In2Te3Se2 (C2/m) / MPB, on r²SCAN+rVV10 with the gap of HSE06 / min. pitch of two adjacent waveguides operating at 1550 nm 867 nm
OsBeGe (I4mm, no. 107) / MPB, on r²SCAN with the gap of HSE06 / min. pitch of two adjacent waveguides operating at 1550 nm 835 nm
Ag2Ge2Sb2Se5S (Pc, no. 7) / MPB, on r²SCAN with the gap of HSE06 / min. pitch of two adjacent waveguides operating at 1550 nm 905 nm
Ag2HgGeSeS3 (Cm, no. 8) / MPB, on r²SCAN with the gap of HSE06 / min. pitch of two adjacent waveguides operating at 1550 nm 1321 nm
2H-WSeS / MPB, on r²SCAN+rVV10 with the gap of HSE06 / min. pitch of two adjacent waveguides operating at 1550 nm 918 nm
PtIn2Se4 (I4/m, no. 87) / MPB, on r²SCAN+rVV10 with the gap of HSE06 / min. pitch of two adjacent waveguides operating at 1550 nm 1239 nm
AlSb (F-43m) / MPB, on r²SCAN with the gap of HSE06 / min. pitch of two adjacent waveguides operating at 1550 nm 1127 nm
AgCuSb2Se4 (P2_1/m, no. 11) / MPB, on r²SCAN with the gap of HSE06 / min. pitch of two adjacent waveguides operating at 1550 nm 890 nm
Ga3W2Mo2Se11 (C2, no. 5), gap: HSE06, wavelength: 1550, height: 310 / MPB, on r²SCAN+rVV10 with the gap of HSE06 / min. pitch of two adjacent waveguides operating at 1550 nm 1025 nm
InSbSe (Pm) / MPB, on r²SCAN+rVV10 with the gap of HSE06 / min. pitch of two adjacent waveguides operating at 1550 nm 1198 nm
MgCd3Ge2Te3Se3 (R3m, no. 160) / MPB, on r²SCAN+rVV10 with the gap of HSE06 / min. pitch of two adjacent waveguides operating at 1550 nm 893 nm
zinc-blende GaP (F-43m) / MPB, on r²SCAN with the gap of HSE06 / min. pitch of two adjacent waveguides operating at 1550 nm 1233 nm
GeB3 (Imma, no. 74) / MPB, on r²SCAN with the gap of HSE06 / min. pitch of two adjacent waveguides operating at 1550 nm 1058 nm
cubic BAs / MPB, on r²SCAN with the gap of HSE06 / min. pitch of two adjacent waveguides operating at 1550 nm 1278 nm
AgSi2BP4 (I-42m) / MPB, on r²SCAN with the gap of HSE06 / min. pitch of two adjacent waveguides operating at 1550 nm 1006 nm
BeMoN2 (P6_3mc, no. 186) / MPB, on r²SCAN+rVV10 with the gap of HSE06 / min. pitch of two adjacent waveguides operating at 1550 nm 953 nm